First-principles data

Y6CuAuAl4 intermetallic [#139]
functional: TASK
density of states within about 0.4 eV of the Fermi level: 0.436 states/eV per atom

CoPtNi intermetallic [#156], -1.5% biaxial strain in the (11-20) plane
functional: DFT (r2SCAN)
density of states within about 0.2 eV of the Fermi level: 0.969 states/eV per atom
mean Fermi velocity: 3.759 10⁵ m/s
spin polarisation near the Fermi level: -69.01 %
largest spin moment on one atom: 1.987 μB

CaBa2Se2F2 [#115]
functional: SevenNet-0+D3(BJ) (machine-learned potential)
lowest optical phonon at the zone centre (negative if imaginary): 62.04 cm⁻¹

Cu2In5 [C2/m]
functional: SevenNet-0 (machine-learned potential)
remark: doubtful: it relaxed to a cell whose proportions differ from the given one's by over 8%; without LO-TO splitting
highest zone-center phonon: 172 cm⁻¹